Computed values

| Crystal | Symmetry | Method | Result |
|---|---|---|---|
| zinc-blende Ge0.5Si0.5 | - | r²SCAN+rVV10, averaged at 300 K | direction-averaged hole mass 0.25 m0 |
| Hf2SI2 | P-3m1 | the learned potential PET-MAD, at its own relaxed structure and not DFT's | mean atomic volume of the MLFF-optimized structure 25.88 Å3/atom; ML-potential energy of formation for structures optimised with the same potential -1.083 eV atom⁻¹; ΔE_MLIP vs. competing phases (all phases MLIP-relaxed) 139 meV/atom |
| ordered PtHg0.5Cd0.5 | P4/mmm | r²SCAN | mean atomic volume 17.3 Å3/atom |
| MgCoN | P-6m2 | r²SCAN | largest atom-resolved magnetic moment 1.47 Bohr magnetons; spontaneous magnetization 0.00 T; energetic preference for ferromagnetism over the lowest-lying alternative ordering -423 meV per magnetic atom |
| Ba3Co(CN)3 | P63/m | HSE06 | calculated electronic band gap 1.18 eV |
| K2CaHg | Pbcm | r²SCAN+rVV10 | ΔHf -0.20 eV atom⁻¹ |
| KAuTe2 | P4/mbm | an optimally tuned hybrid (PBE-based) | tuned short-range Hartree–Fock exchange fraction 24.6 %; spread of the WF selected for tuning 3.54 Å² |
| ordered Cs0.5Rb0.5OCN | Pma2 | r²SCAN | mean atomic volume 19.8 Å3/atom |
| Zr7TiO16 | P1 | r²SCAN | maximum longitudinal piezoelectric stress coefficient 3.06 C m⁻²; piezoelectric charge coefficient d33 along the direction of its maximum 29.3 pC/N; maximum longitudinal piezoelectric voltage coefficient 90.9 mV m/N; maximum shear-mode piezoelectric charge coefficient 48.8 pC/N; hydrostatic charge constant (dh) 31.3 pC/N; maximum electromechanical coupling coefficient k_t² 18.9 % |
| Sr2ZnTeO6 | Fm-3m | HSE06 | magnetic moment 0.00 μ_B/atom |
| Cs2CaSiO4 | Cmc2_1 | r²SCAN | magnetic moment 0.00 μ_B/atom |
| SrBO2(ClO2) | Cm | G0W0 from r²SCAN | smallest direct energy gap from single-shot GW with r²SCAN orbitals and eigenvalues 6.64 eV; lowest direct bandgap relative to the fundamental bandgap (one-shot GW from r2SCAN) 0.30 eV |